DFT results

Within r²SCAN+rVV10 shifted to the HSE06 gap, Nb3SeIBr3Cl3 (P3m1, trigonal) is found to have a refractive index at long wavelengths of 2.60, an electronic permittivity of 6.78, a refractive index at 589 nm of 2.45, a birefringence at long wavelengths of 0.370, a birefringence at 589 nm of 0.270 and an onset of direct absorption at 1 per μm of 1.63 eV.
Within r²SCAN shifted to the HSE06 gap with spin–orbit coupling, Li2AgBiCl6 (R3, rhombohedral) is found to have a refractive index at long wavelengths of 1.99, an electronic permittivity of 3.94, a refractive index at 589 nm of 2.07, a birefringence at long wavelengths of 0.027, a birefringence at 589 nm of 0.030 and a Abbe number of 15.
C9H19AlN2 (Pmmn, orthorhombic) was studied in r²SCAN+rVV10 shifted to the HSE06 gap, where its refractive index at long wavelengths equals 1.68, its electronic permittivity equals 2.83, its refractive index at 589 nm equals 1.73, its birefringence at long wavelengths equals 0.232, its birefringence at 589 nm equals 0.317 and its Abbe number equals 14.
C10H13ClN4O5S2 (P-1, triclinic) was studied in r²SCAN+rVV10 shifted to the HSE06 gap, where its refractive index at long wavelengths equals 1.76, its electronic permittivity equals 3.10, its refractive index at 589 nm equals 1.80, its birefringence at long wavelengths equals 0.303, its birefringence at 589 nm equals 0.356 and its Abbe number equals 23.
Within r²SCAN shifted to the HSE06 gap, SrAuO2 (C2/m, monoclinic) is found to have a refractive index at long wavelengths of 2.36, an electronic permittivity of 5.56, a refractive index at 589 nm of 2.54, a birefringence at long wavelengths of 0.406, a birefringence at 589 nm of 0.577 and a Abbe number of 8.1.
Within r²SCAN+rVV10 shifted to the HSE06 gap, NaC3H2O3N3·H2O (P-1, triclinic) is found to have a refractive index at long wavelengths of 1.66, an electronic permittivity of 2.75, a refractive index at 589 nm of 1.68, a birefringence at long wavelengths of 0.367, a birefringence at 589 nm of 0.396 and a Abbe number of 39.
6H-perovskite Ba3CaRu2O9 was studied in r²SCAN shifted to the HSE06 gap, where its refractive index at long wavelengths equals 2.25, its electronic permittivity equals 5.05, its refractive index at 589 nm equals 2.40, its birefringence at long wavelengths equals 0.141, its birefringence at 589 nm equals 0.253 and its onset of direct absorption at 1 per μm equals 2.82 eV.
Within r²SCAN+rVV10 shifted to the HSE06 gap, Ba3ScBi3 (Cmce) is found to have a refractive index at long wavelengths of 3.04, an electronic permittivity of 9.23, a refractive index at 589 nm of 3.65, a birefringence at long wavelengths of 0.135, a birefringence at 589 nm of 0.426 and an onset of direct absorption at 1 per μm of 1.40 eV.
Within r²SCAN+rVV10 shifted to the HSE06 gap, Rb2EuMgBi2 (P-4m2) is found to have a refractive index at long wavelengths of 2.73, an electronic permittivity of 7.47, a refractive index at 589 nm of 2.85, a birefringence at long wavelengths of 0.096, a birefringence at 589 nm of 0.122 and an onset of direct absorption at 1 per μm of 1.31 eV.
Within r²SCAN+rVV10 shifted to the HSE06 gap, RbNbOI4 (C2) is found to have a refractive index at long wavelengths of 2.39, an electronic permittivity of 5.71, a refractive index at 589 nm of 2.79, a birefringence at long wavelengths of 0.488, a birefringence at 589 nm of 0.969 and an onset of direct absorption at 1 per μm of 1.82 eV.
Within r²SCAN+rVV10 shifted to the HSE06 gap, Rb2HgPdCl6 (I4/mmm, tetragonal) is found to have a refractive index at long wavelengths of 2.17, an electronic permittivity of 4.72, a refractive index at 589 nm of 2.91, a birefringence at long wavelengths of 0.249, a birefringence at 589 nm of 1.259 and an onset of direct absorption at 1 per μm of 2.16 eV.
Within r²SCAN shifted to the HSE06 gap, Zn3Ga2Cr12Se24 (I-4m2) is found to have a refractive index at long wavelengths of 3.09, an electronic permittivity of 9.55, a refractive index at 589 nm of 3.68, a birefringence at long wavelengths of 0.002, a birefringence at 589 nm of 0.033 and an onset of direct absorption at 1 per μm of 1.43 eV.
NbI5 (P-1, triclinic) was studied in r²SCAN shifted to the HSE06 gap with spin–orbit coupling, where its refractive index at long wavelengths equals 3.08, its electronic permittivity equals 9.49, its refractive index at 589 nm equals 2.66, its birefringence at long wavelengths equals 0.433, its birefringence at 589 nm equals 0.572 and its onset of direct absorption at 1 per μm equals 1.14 eV.
Within r²SCAN shifted to the HSE06 gap, AuGeP (R3m) is found to have a refractive index at long wavelengths of 3.31, an electronic permittivity of 10.9, a refractive index at 589 nm of 3.98, a birefringence at long wavelengths of 0.260, a birefringence at 589 nm of 0.089 and an onset of direct absorption at 1 per μm of 1.90 eV.
GdBe3As3 (R-3, rhombohedral) was studied in r²SCAN shifted to the HSE06 gap, where its refractive index at long wavelengths equals 3.41, its electronic permittivity equals 11.6, its refractive index at 589 nm equals 4.46, its birefringence at long wavelengths equals 0.340, its birefringence at 589 nm equals 0.863 and its onset of direct absorption at 1 per μm equals 1.55 eV.
Sr2CdBr6 (P-3, trigonal) was studied in r²SCAN+rVV10 shifted to the HSE06 gap, where its refractive index at long wavelengths equals 1.97, its electronic permittivity equals 3.89, its refractive index at 589 nm equals 2.03, its birefringence at long wavelengths equals 0.059, its birefringence at 589 nm equals 0.069 and its Abbe number equals 25.
MgAl2B28 (P1, triclinic) was studied in r²SCAN shifted to the HSE06 gap, where its refractive index at long wavelengths equals 2.97, its electronic permittivity equals 8.80, its refractive index at 589 nm equals 3.17, its birefringence at long wavelengths equals 0.027, its birefringence at 589 nm equals 0.039 and its onset of direct absorption at 1 per μm equals 1.86 eV.
Ba2IrO4 (P4/mmm) was studied in r²SCAN shifted to the HSE06 gap, where its refractive index at long wavelengths equals 2.08, its electronic permittivity equals 4.34, its refractive index at 589 nm equals 2.21, its birefringence at long wavelengths equals 0.169, its birefringence at 589 nm equals 0.202 and its onset of direct absorption at 1 per μm equals 2.41 eV.
Within r²SCAN+U shifted to the HSE06 gap, Ba2SnVO6 (I4/mmm, tetragonal) is found to have a refractive index at long wavelengths of 2.11, an electronic permittivity of 4.46, a refractive index at 589 nm of 2.17, a birefringence at long wavelengths of 0.120, a birefringence at 589 nm of 0.141 and a Abbe number of 25.
Fr2KLuCl6 (Fm-3m, cubic) was studied in r²SCAN+rVV10 shifted to the HSE06 gap, where its refractive index at long wavelengths equals 1.68, its electronic permittivity equals 2.81, its refractive index at 589 nm equals 1.70, its Abbe number equals 46, its onset of direct absorption at 1 per μm equals 6.56 eV and its computed onset above band gap equals 0.12 eV.
RbBe2MoF8 (R-3, rhombohedral) was studied in r²SCAN+U shifted to the HSE06 gap, where its refractive index at long wavelengths equals 1.46, its electronic permittivity equals 2.12, its refractive index at 589 nm equals 1.47, its birefringence at long wavelengths equals 0.005, its birefringence at 589 nm equals 0.005 and its Abbe number equals 77.
C7H10N6O8S (P-1, triclinic) was studied in r²SCAN+rVV10 shifted to the HSE06 gap, where its refractive index at long wavelengths equals 1.92, its electronic permittivity equals 3.67, its refractive index at 589 nm equals 2.05, its birefringence at long wavelengths equals 0.601, its birefringence at 589 nm equals 0.753 and its onset of direct absorption at 1 per μm equals 2.68 eV.
InGaAl2S6 (C2/c, monoclinic) was studied in r²SCAN shifted to the HSE06 gap, where its refractive index at long wavelengths equals 2.29, its electronic permittivity equals 5.23, its refractive index at 589 nm equals 2.41, its birefringence at long wavelengths equals 0.137, its birefringence at 589 nm equals 0.152 and its onset of direct absorption at 1 per μm equals 2.78 eV.
Within r²SCAN shifted to the HSE06 gap with spin–orbit coupling, Cs3I2Cl (P-3m1) is found to have a refractive index at long wavelengths of 1.68, an electronic permittivity of 2.81, a refractive index at 589 nm of 1.71, a birefringence at long wavelengths of 0.008, a birefringence at 589 nm of 0.009 and a Abbe number of 29.